Computed values

When hexagonal MoTe₂ [P6̄m2] is calculated with TASK, the mean electron mass is 0.77 electron masses.
When rhombohedral FrICl₂ [R3̄m] is calculated with SG4, the mean electron mass is 0.77 electron masses.
When a sheet of orthorhombic SiP2 [Pnma] (1 layer) is calculated with HSE06+D3(BJ), the mean electron mass is 0.25 electron masses.
We ran r2SCAN on monoclinic Pb₅SnS₃TeSe₂ [Cm] (remark: doubtful) and found that its mean electron mass is 0.18 electron masses.
When monoclinic Ti₂Si₃C₅ [Cm] is calculated with PBEsol (remark: doubtful), the mean electron mass is 1.08 electron masses.
When ZnCd5Se3TeS2 [Pm] is calculated with PBEsol, the mean electron mass is 0.06 electron masses.
We ran r2SCAN on rhombohedral InLi₂RbCl₆ [R3̄] and found that its mean electron mass is 0.89 electron masses.
We ran rVV10 on monoclinic ordered Hf₀.₅Ti₀.₅S₂ [C2/m] (remark: doubtful: the gap is so narrow that the bands may be inverted) and found that its mean electron mass is 0.54 electron masses.
When triclinic Al₇P₄Sb₂As [P1] is calculated with PBEsol (remark: doubtful), the mean electron mass is 0.31 electron masses.
When a 2D form of rhombohedral HfSeH₂ [R3̄m] (3 layers) is calculated with TASK, the mean electron mass is 0.69 electron masses.
We ran PBEsol on tetragonal CaLiAs [P4/nmm] and found that its mean electron mass is 0.20 electron masses.
We ran PBEsol on orthorhombic HfAgScS₄ [Imma] and found that its mean electron mass is 0.23 electron masses.
We ran LDA on a 2D form of rhombohedral SbSeCl [R3̄m] (3 layers) and found that its mean electron mass is 0.18 electron masses.
When rhombohedral AgScRbCsF₆ [R3] is calculated with LDA, the mean electron mass is 0.52 electron masses.
We ran LDA on triclinic Sn₂Ti₂ZrHfS₁₂ [P1] and found that its mean electron mass is 0.71 electron masses.
We ran HSE06+D3(BJ) on a 2D form of monoclinic At₂Br [C2] (4 layers) and found that its mean electron mass is 0.54 electron masses.
When monoclinic Sr₂P₂O₇ [C2/m] is calculated with HLE16, the mean electron mass is 0.68 electron masses.
When monoclinic Ga₂AlIn₂Sc₂N₇ [Cm] is calculated with PBEsol, the mean electron mass is 0.21 electron masses.
When 2H-WSe₂ [P6₃/mmc] is calculated with GFN1-xTB (tight binding) (remark: doubtful), the mean electron mass is 0.71 electron masses.
We ran HISS on a sheet of Nb3TeCl7 [P-3m1] (2 layers) (remark: doubtful: the result may have an error that comes from the set-up or the analysis) and found that its mean electron mass is 2.19 electron masses.
When rhombohedral SrCs₂Se₂O₈ [R3̄m] is calculated with r2SCAN, the mean electron mass is 0.51 electron masses.
We ran SCAN+rVV10 on tetragonal Al₅LiS₄Se₄ [P4̄2m] and found that its mean electron mass is 0.47 electron masses.
We ran PBEsol on orthorhombic PbBa₂F₆ [Immm] and found that its mean electron mass is 0.94 electron masses.
We ran MS2 on orthorhombic ordered Cd₀.₈Hg₀.₂S [Imm2] and found that its mean electron mass is 0.12 electron masses.